## bare Ru(0001) surface, reaction Hf(NMe2)4 → Hf(NMe2)3* + NMe2* (Hf(NMe2)4 = tetrakis(dimethylamido)hafnium) at a full inhibitor layer of isopropanol (bound by iPrOH → C3H7O* + ½ H2; 3.8 per nm²), less one molecule per cell,, 1.57 nm² cell, gas at 10 Pa
transition-state theory on r²SCAN+rVV10 results
remark: not checked against measurements; no saddle was found; the inhibitors move aside, over an unknown barrier; the product can fall back, so it assumes a further step that takes 1 s; the products lie above the transition state; with estimated vibrations
log10 of the net turnover frequency in s⁻¹ at 150 °C, neglecting competing reactions: -16.4
log10 of the net turnover frequency in s⁻¹ at 250 °C, neglecting competing reactions: -17.1
log10 of the net turnover frequency in s⁻¹ at 350 °C, neglecting competing reactions: -17.5

## InGaZnO$_{4}$ (amorphous), O atom (bonded to 2 In and 2 Zn; 3.35 Å from the defect) at an O vacancy holding one H (charge +1; as H on metal; the missing O was bonded to 1 In, 1 Ga and 1 Zn; nearest metals Ga at 1.8 Å, Zn at 2.1 Å, In at 2.4 Å, Zn at 3.0 Å and Ga at 3.5 Å)
r2SCAN results
remark: not checked against measurements; a learned potential made the glass; includes a lasting rearrangement of the glass; without the cell's charged background, about 0.2 eV higher per unit of positive charge; with the core hole its sign may differ
initial-state O 1s core-level binding energy shift relative to the O average in the defect-free film: 0.47 eV
O 1s binding energy shift in the initial-state approximation, relative to the same atom without the defect: 0.03 eV

## BaSnO$_{3}$ crystallized in a perovskite lattice, (110) film at -2% biaxial strain, space group Imma, pseudocubic axes a ≤ b
PBEsol results
remark: the same calculation in PBEsol on the r2SCAN+rVV10 structure missed its lab check; functionals give different space groups
high-frequency dielectric constant along a: 4.90
ε$_{∞}$ (E ∥ b): 4.90
optical dielectric constant along the c axis: 4.84

## Li/Hf co-substituted wurtzite AlN with cation-site fractions of 4.17% Li and 8.33% Hf, stress-free, one quasi-random Al42Hf4Li2N48 cell, single domain
r²SCAN+rVV10 results
clamped-ion piezoelectric constant e33: -0.47 C m⁻²
e33 (internal-strain contribution): 2.30 C m⁻²
clamped-ion elastic stiffness C33: 439 GPa

## beta-Ga2O3 (C2/m), C on O's site, on the O site with 3 Ga neighbours at a mean 1.91 Å, net spin 0 μB at charge +4 and 1 μB at charge +3, in a metastable form at charge +4
HSE06 results
remark: it has rearranged away from the named sites; one charge is never the lowest (negative U); an unsure charge correction; such energies were too low in their lab check
E$_{em}$ for electron capture at q = +4 (vertical, if radiative): 0.51 eV
vertical photoionisation energy for electron release from charge state +3: 3.55 eV

## an adlayer of atomic Cl on Al/Ru-terminated RuAl(110), 1.01 nm² cell
rev-vdW-DF2 results
remark: at best metastable in rev-vdW-DF2; a forced packing, past saturation; lies above a mixture of thinner and denser layers in rev-vdW-DF2
surface work function at 12.8 adsorbates/nm²: 6.04 eV
Bader net charge per adsorbed species (mean) at 12.8/nm²: -0.53 e

## ruthenium interstitial in amorphous W$_{36}$Si$_{14}$N$_{50}$, relaxed from the largest voids, mean over sites
r2SCAN results
remark: this method missed its lab check; a learned potential made the glass; the glass settled further at some sites; single hops understate the barrier to diffusion
E$_{m}$ of the easiest single hop: 1.05 eV
solution energy at the easiest hop's saddle against bulk Ru: 1.90 eV

## single gas-phase pair of neutral Li and Y atoms, lowest electronic state found, head-on collision, by centre-of-mass energy
scalar-relativistic PBE0 results
remark: not checked against measurements
distance of closest approach r$_{0}$ at E = 1 eV: 1.927 Å
distance of closest approach r$_{0}$ at E = 3 eV: 1.628 Å
distance of closest approach r$_{0}$ at E = 10 eV: 1.297 Å
distance of closest approach r$_{0}$ at E = 30 eV: 1.021 Å
distance of closest approach r$_{0}$ at E = 100 eV: 0.724 Å
distance of closest approach r$_{0}$ at E = 300 eV: 0.500 Å

## PtSi (Pnma)
RPBE on rescaled r²SCAN geometries results
remark: not checked against measurements
ballistic conductance per cross-sectional area of the bulk crystal for [100] transport at 300 K: 0.434 ×10¹⁵ S/m²

## MgO (Fm$\bar{3}$m), Se substitutional on O
r²SCAN with HSE06 band edges results
remark: a further charge may be stable
lower end of the stable charge-state range: 0.00 e

## monoclinic HfO$_{2}$, complex formed by a Si substitutional on Hf and a Sn substitutional on Hf, charge -2, C1 symmetry
HSE06 at r²SCAN's lattice results
remark: the structure may be metastable in r2SCAN
⟨d(Si–O)⟩ over 3 O neighbors of the defect Si: 1.648 Å

## amorphous In-Ga-Zn oxide (In:Ga:Zn = 1:3:2), O atom (bonded to 2 Ga and 1 Zn; 3.54 Å from the defect) at interstitial H (charge +1; as a hydroxyl; nearest metals Ga at 2.5 Å, Zn at 2.6 Å, Zn at 2.6 Å, Zn at 2.7 Å and Zn at 2.7 Å)
LAK on r²SCAN geometries results
remark: such values missed their lab check; a learned potential made the glass
¹⁷O quadrupolar coupling constant C_Q: 4.60 MHz

## gaseous MoCl4(OiPr)
PBE0-D3(BJ) results
dipole moment of the molecule, μ: 5.16 D
E$_{HOMO}$: -7.25 eV
theoretical HOMO-LUMO separation: 2.86 eV
ZPE: 272.1 kJ/mol
standard molar entropy at 298 K: 499 J/(mol K)
harmonic frequency of the mode with the highest IR intensity: 994 cm⁻¹

## pristine Mo(110), C atom (bonded to 3 H and N; one of 9 alike) of intact adsorbed Ta(NMe2)5, coverage 0.89 per nm²
r²SCAN ΔSCF on r²SCAN+rVV10 geometries results
remark: its lab check passed, but had no case like this; partly dissociated, with a bond stretched by over 18%; at best metastable, as a reacted form is lower
binding energy of the C 1s photoemission line (zero at the Fermi level, calibrated using one measured line): 285.50 eV

## surface-bound C$_{6}$H$_{6}$ on (10$\bar{1}$1)-oriented hexagonal MoSi$_{2}$ with silicon termination
detailed balance with unit sticking on rev-vdW-DF2 results
remark: this method missed its lab check on binding energies
log10 of the rate constant for desorption in s⁻¹ at 200 °C: 10.4
log10 of the rate constant for desorption in s⁻¹ at 300 °C: 11.1
log10 of the rate constant for desorption in s⁻¹ at 400 °C: 11.6

## diamond-cubic Ge (Fd-3m), vacancy of Ge, net spin 1 μB at charge -3 and 0 μB at charge -4
r²SCAN + one-dimensional multiphonon theory with HSE06 coupling results
remark: one charge would lose its carrier to a band; the carrier changes its orbital on the way; depends on the cell's size; from an extrapolated curve; depends on where the coupling is taken; such values missed their lab check badly, and real capture can be far faster
electron capture cross-section σ$_{n}$ at 300 K via direct multiphonon emission, defect charge q = -3 before capture: 1.2e-22 cm²

## the reaction Cu(acac)2* → Cu(CH3C(O)CHC(CH2)O)(acac)* + H* on Al-terminated θ-CuAl2(001) precovered with 2.7 C2H5 per nm², 1.83 nm² cell, acac: acetylacetonate
optB88-vdW//rev-vdW-DF2 results
remark: the same calculation in rev-vdW-DF2 missed its lab check on clean surfaces' barriers; the surface itself rearranges
TS energy vs. gas-phase reactant: -4.01 eV
change in transition-state energy from the clean surface, with both energies relative to the gas: -0.21 eV

## gas-phase reaction Sc(OH)3 → Sc(OH)2 + OH
a collision-limit estimate on CCSD(T)//PBE0-D3(BJ) results
remark: not checked against measurements
common logarithm of an upper bound on the high-pressure-limit rate constant in s⁻¹ at 200 °C: -42.0
common logarithm of an upper bound on the high-pressure-limit rate constant in s⁻¹ at 300 °C: -31.7
common logarithm of an upper bound on the high-pressure-limit rate constant in s⁻¹ at 400 °C: -24.5

## reaction Hf(Cp)* → Hf(cyclo[CCHCHCHCH])* + H* on Si-terminated HfSi(210) (axes b < c < a)
r²SCAN+rVV10//rev-vdW-DF2 results
remark: the same calculation in rev-vdW-DF2 missed its lab check
forward barrier E$_{a}$,fwd, referenced to the adsorbed reactant: 1.00 eV

## LiAg$_{2}$Ge (Fm$\bar{3}$m)
r2SCAN results
remark: not checked against measurements
total Fermi surface area, summed over both spins: 26.0 Å⁻²
Fermi velocity averaged over the Fermi surface: 10.9 ×10⁵ m/s
density of states at the Fermi level: 0.240 states/(eV atom)

## single Fe atom on suspended graphene with one C vacancy and N substituted at all 3 rim sites
r²SCAN+rVV10 results
remark: this method missed its lab check
E$_{ads}$ at the most favorable site, referenced to the isolated atom, positive for binding: 4.56 eV
saddle-point energy for permeation relative to the free atom: -2.95 eV
adsorption energy at the most stable site relative to bulk Fe, negative if more stable than the bulk: 0.33 eV
relative energy of the pass-through transition state (zero: Fe atom in its bulk): 1.94 eV
relative energy of the deepest site (zero: adatom on pristine sheet): -3.90 eV
transition-state energy of through-layer migration, adatom on the pristine layer as reference: -2.29 eV

## transition state of the gas-phase abstraction Ir(MeCp)(chd) + NH2 → Ir(cyclo[C(CH2)CHCHCHCH])(chd) + NH3, doublet path; chd: 1,3-cyclohexadiene
ωB97X-D3(BJ) results
C···H separation in the bond undergoing cleavage: 1.28 Å
C-H Mayer bond order (breaking bond): 0.62
N-H distance (forming bond): 1.32 Å
Mayer bond order (MBO) of the N–H bond being formed: 0.47

## gas-phase reaction InH2(NMe2) → InH + HNMe2
ωB97M(2)//PBE0-D3(BJ) results
remark: not checked against measurements
one-step activation enthalpy at 298 K: 203.7 kJ/mol

## gaseous Rh(Me-amd)(CO)2⁺, cation of: dicarbonyl(N,N'-dimethylacetamidinato)rhodium
ωB97M-V//ωB97X-D3(BJ) results
multiplicity of the electronic ground state: 2

## single N-for-O substitution in an amorphous oxide with cation composition In:Ga:Zn = 1:4:1, mean over 6 sites with 3 Ga around the replaced O
HSE06 results
remark: a learned potential made the glass; not checked against measurements, and a related check on crystals missed; a single hole may be bound too weakly
(0/+1) level's depth below the conduction band minimum: 0.92 eV
(−1/0) level's depth below the conduction band minimum: 1.25 eV
(0/+1) level relative to the valence band maximum: 2.03 eV
(−1/0) level relative to the valence band maximum: 1.70 eV

## ScRh6P4 (P-6), r2SCAN structure
PBEsol + Boltzmann transport with a constant mean free path results
remark: the same calculation in r2SCAN missed its lab check; so anisotropic that a polycrystal's value can lie far from the mean
Hall carrier density at 295 K from the absolute value of the average Hall coefficient: 1.41 ×10²² cm⁻³
Hall mobility at 295 K divided by the mean free path in nm: 1.37 cm²/(V s)

## ZrAl$_{3}$(101) slab (I4/mmm), outer planes as cut: Zr/Al/Al/Al at depths of 0.0/0.5/1.0/1.5 Å, axes: 4.0 × 4.0 × 17.3 Å
RPBE//rev-vdW-DF2 results
remark: not checked against measurements
surface energy γ (at mid-range chemical potentials): 1.89 J/m2

## non-crystalline SiC hydrogenated to 42 at.% H (cell formula Si$_{40}$C$_{44}$H$_{60}$), reaction Si-CH3 + H2O → Si-OH + CH4 of one molecule with one Si-CH3 bond, at one 1.88 Å bond picked as typical, with the attacked Si bonded to 1 H and 3 C, and the leaving C to 3 H and 1 Si at angles of 109°, 111° and 115° to the bond
r²SCAN+rVV10 results
remark: this method missed its lab check on reaction energies; the glass is a bond-switching model
change in Gibbs free energy for reaction plus byproduct release to the gas at 1 bar per gaseous species and 25 °C: -1.28 eV
change in Gibbs free energy for reaction plus byproduct release to the gas at 1 bar per gaseous species and 400 °C: -1.24 eV
change in Gibbs free energy for reaction plus byproduct release to the gas at 1 bar per gaseous species and 900 °C: -1.18 eV

## gas-phase dissociative electron attachment e⁻ + InH2Et → InH2⁻ + C2H5
CCSD(T)//ωB97X-D3(BJ) results
remark: not checked against measurements
0 K thermochemical threshold energy: 1.12 eV

## Si$_{2}$* -> 2 Si* on Al-terminated Al$_{3}$Ta(110)
harmonic transition-state theory on optB88-vdW//rev-vdW-DF2 results
remark: the same calculation in rev-vdW-DF2 missed its lab check on barriers
log10(k$_{f}$/s⁻¹) at 200 °C: 5.3
log10(k$_{f}$/s⁻¹) at 300 °C: 6.6
log10(k$_{f}$/s⁻¹) at 400 °C: 7.6
log10 of the reverse rate constant in s⁻¹ at 300 °C, per site at unit coverages: 12.1

## Co (P6$_{3}$/mmc), Cu substituting for Co at the basal ⟨a⟩ edge dislocation, Burgers vector 1/3⟨11-20⟩, line along ⟨1-100⟩, glide plane (0001), one defect per 8.7 Å of line
RPBE results
remark: the same calculation in r2SCAN missed its lab check in other metals
binding energy to the dislocation (positive = attractive): 0.12 eV

## HfZrO4 (Pc), Sc on Hf's site next to interstitial H, polar orthorhombic phase, Hf and Zr in alternate (001) planes, charge +1, C1 symmetry, local vibrational mode: the highest of 3, mainly a stretch of O-H
r2SCAN results
change in harmonic wavenumber upon deuteration at the defect's H site: -955.7 cm⁻¹
harmonic frequency ratio r = ω(H)/ω(D) for deuterium substitution of the defect's hydrogen: 1.375
¹⁶O → ¹⁸O isotope shift of the harmonic frequency for an O atom 0.98 Å from the defect H atom: -11.1 cm⁻¹